First-principles data

We ran RPBE on r2SCAN+rVV10 geometries on one Co adatom on free-standing monolayer h-BN with a four-atom hole (one N and its three neighbours) whose 6 rim atoms each carry one H (remark: not checked against measurements) and found that its energy barrier for passing through the monolayer from the landing site is 0.72 eV.
When a Si dangling bond (backed by three O) with added F near the interface of SiO2 on Si(001) (3.1 Å into the amorphous SiO2 from interface 1) is calculated with r2SCAN (remark: one site in one model; the site was built around H, so may be tight; a lower structure may be missing; not checked against measurements), the energy of the passivation reaction with respect to free F$_2$ molecules, for a Fermi level at the center of the Si bandgap (negative values exothermic) is -6.28 eV and the passivation energy with HF, releasing 1/2 H$_2$ (negative if exothermic, Fermi level at Si midgap) is -3.46 eV.
When a full inhibitor layer of benzotriazole (bound by benzotriazole + OH* → C6H4N3* + H2O) on a-Al$_2$O$_3$ slab with 7.2 surface OH per nm² (1.11 nm² cell, 3.6 molecules per nm²) is calculated with optB88-vdW//r2SCAN+rVV10 (remark: r2SCAN+rVV10 missed its lab check on layers' densities and losses; one patch of a glass that a learned potential made; the slab has a lower form), the average ΔE of reaction per molecule is -0.60 eV and the ΔE$_r$ of re-attaching the weakest-held molecule is -0.38 eV.
We ran HSE06 on a Ga dopant on a Sn site in rutile SnO$_2$ (charge +1, spin 1, about C2v symmetry, nucleus: Sn with 6 O at 2.02 to 2.19 Å, 2.19 Å from the atom with the most spin, mean of 2 alike) (remark: the isotropic part lacks core polarization) and found that its smallest-magnitude principal value of the ¹¹⁹Sn hyperfine tensor is 51.4 MHz, its A(¹¹⁹Sn) principal value (middle in magnitude) is 54.3 MHz and its largest-magnitude principal value of the ¹¹⁹Sn hyperfine tensor is 61.9 MHz.
We ran ωB97M-V//ωB97X-D3(BJ) on gaseous AlH(NHtBu) (name: (tert-butylamido)hydridoaluminium) and found that its proportion of Al 3p character in the vertically ionised molecular orbital is 42 %, its proportion of Al 3s character in the vertically ionised molecular orbital is 32 %, its proportion of H 1s character in the vertically ionised molecular orbital is 14 %, its ionized-orbital character not attributable to occupied free-atom shells (vertical ionization) is 7 % and its rms radius of the orbital vacated by ionization without geometry relaxation is 1.7 angstrom.
We ran r2SCAN+rVV10//rev-vdW-DF2 on the reaction Ru(chd)(CO)3* + O* → Ru(CO)3* + cyclo[CH(O)CH2CH2CHCHCH]* on Ru(0001) precovered with 7.5 O per nm² (1.59 nm² cell, chd: 1,3-cyclohexadiene) (remark: the same calculation in rev-vdW-DF2 missed its lab check on clean surfaces' barriers; the barrier may be too high, as the path starts above the reactants' lowest state; only an estimate, as no saddle converged) and found that its activation energy E$_a$ (reference: reactants adsorbed separately) is 3.71 eV.
We ran ωB97M-V//r2SCAN+rVV10 on SiCl4 adsorbed on hydroxylated MgO(111), with 13.1 bridging OH per nm² (coverage 1.09 per nm², intact) (remark: not checked against measurements; a bond of the surface opens) and found that its adsorption energy E$_{ads}$ (negative = exothermic) is -0.67 eV.
When the loss of one H atom from adsorbed CH$_3$N to the Al/Rh-terminated RhAl(110) surface, leaving CH$_2$N* and H* is calculated with harmonic transition-state theory on rev-vdW-DF2 (remark: this method missed its lab check on barriers), the log10(k$_f$/s⁻¹) at 200 °C is 4.8, the log10(k$_f$/s⁻¹) at 300 °C is 6.1, the log10(k$_f$/s⁻¹) at 400 °C is 7.1 and the log10 of the reverse reaction rate per site in s⁻¹ at unit coverages and 300 °C is 5.5.
When tricarbonyl(trimethylenemethane)ruthenium adsorbed on a full inhibitor layer of pyridine (bound by pyridine → C5H4N* + H*; 3.8 per nm²), less one molecule per cell, on clean C54-TiSi$_2$(001) (1.57 nm² cell) is calculated with r2SCAN+rVV10 (remark: the slab has a lower form), the minimum interatomic distance between O of the adsorbed molecule and Ti of the substrate surface is 3.29 angstrom, the precursor Ru height above the top non-hydrogen atom of the undisturbed layer is 1.5 angstrom and the net molecular charge in the adsorbed state (Bader partitioning) is -0.05 e.
We ran ωB97X-D3(BJ) on gaseous Ga(NMe2)3⁻ (doublet, anion of: tris(dimethylamido)gallium) and found that its charge on the Ga atom from Hirshfeld population analysis (HPA) is 0.22 e, its net Hirshfeld charge of each dimethylamido group is -0.41 e, its spin population (Hirshfeld) of the gallium atom is 0.62 and its Hirshfeld spin population on each NMe2 ligand is 0.13.
We ran transition-state theory with Eckart tunneling on r2SCAN-D4//ωB97X-D3(BJ) on GaF$_3$ + SiH$_2$Cl$_2$ → Ga(SiHCl$_2$)F$_2$ + HF (silylation, gas phase) (remark: not checked against measurements) and found that its log₁₀ of the second-order rate constant (cm³ molecule⁻¹ s⁻¹) in the infinite-pressure limit at 100 °C is -29.1, its log₁₀ of the second-order rate constant (cm³ molecule⁻¹ s⁻¹) in the infinite-pressure limit at 200 °C is -26.0, its log₁₀ of the second-order rate constant (cm³ molecule⁻¹ s⁻¹) in the infinite-pressure limit at 300 °C is -23.9 and its log₁₀ of the second-order rate constant (cm³ molecule⁻¹ s⁻¹) in the infinite-pressure limit at 400 °C is -22.4.
We ran DD-r2SCAN on a Ge dopant on an Al site in rhombohedral perovskite LaAlO$_3$ (in its lowest form at each charge) (remark: rough, as the host's stress is far from linear; not checked against measurements) and found that its minimum principal component of the elastic dipole tensor, charge state +1, Fermi level at the valence band maximum (positive for expansion) is 1.6 eV, its median eigenvalue of P$_{ij}$ for q = +1 and E$_F$ = E$_v$ (positive = lattice expansion) is 1.9 eV and its maximum eigenvalue of the elastic dipole tensor P$_{ij}$ for q = +1 and E$_F$ = E$_{VBM}$ (positive = expansive) is 1.9 eV.
When the gas-phase dissociation GeMe(SiH3) → GeMe + SiH3 is calculated with r2SCAN-D4//ωB97X-D3(BJ) (remark: not checked against measurements), the 0 K bond dissociation energy is 2.26 eV.
We ran transition-state theory on rev-vdW-DF2//r2SCAN+rVV10 on the reaction O-[C4H12NSi]* + Mo(NtBu)2(NMe2)2 → O-Mo(NtBu)2(NMe2)* + [C4H12NSi]NMe2 (Mo(NtBu)2(NMe2)2 = bis(tert-butylimido)bis(dimethylamido)molybdenum) at a full inhibitor layer of bis(dimethylamino)dimethylsilane (bound by SiMe2(NMe2)2 + H* → SiC4H12N* + C2H7N; 2.1 per nm²) on a-SiO$_2$ slab with 4.1 surface OH per nm² (1.45 nm² cell, gas at 10 Pa) (remark: not checked against measurements; from a constrained structure, not a true saddle; one patch of a glass that a learned potential made; the slab has a lower form; with estimated vibrations) and found that its log k (base 10, k in s⁻¹) for the surface reaction from the adsorbed state at 250 °C is -13.8.
We ran scalar-relativistic PBE0 on a neutral C atom interacting with a neutral Cr atom in vacuum (lowest electronic state found, relative to the separate atoms) (remark: not checked against measurements) and found that its interaction energy at a separation of 1.4 Å is -1.792 eV.
When a H dopant on an O site in PbZrO$_3$ (No. 55) (on the 4g site with 2 Zr + 1 Pb neighbours at a mean 2.21 Å) is calculated with G0W0@r2SCAN + r2SCAN relaxation energies (remark: the host's gap is unsure; the carriers probably lie mostly on the host's atoms; not converged with the cell's size; not checked against measurements), the transition level (-1/+1) above E$_v$ is 3.52 eV.